With r2SCAN ΔSCF on r2SCAN+rVV10 geometries, we obtain for a C atom (in a molecule with no bond to the surface; bonded to H, 2 C and Ru; C-C 1.42 Å, C-Ru 2.22 Å; one of 6 alike) of intact adsorbed (benzene)(1,3-cyclohexadiene)ruthenium on amorphous SiO2 with 4.1 OH per nm² (coverage 0.69 per nm²) (remark: its lab check passed, but had no case like this; one small patch, and a learned potential made the glass; the surface is metastable, as it has a lower form) a C 1s BE (vs. E_vac of the adsorbate-free surface, one-point calibration to experiment) of 290.15 eV. Calculations on a C atom (bonded to H and 2 C, and to Mo of the surface; one of 2 alike) of intact adsorbed HfCp2Me2 on bare Mo(110) slab (coverage 0.89 × 10¹⁴ cm⁻²) with r2SCAN ΔSCF on r2SCAN+rVV10 geometries (remark: its lab check passed, but had no case like this; partly dissociated, with a bond stretched by over 18%; at best metastable, as a reacted form is lower) yield an EB(C 1s) (EF = 0, calibrated to one experimental line) of 284.06 eV.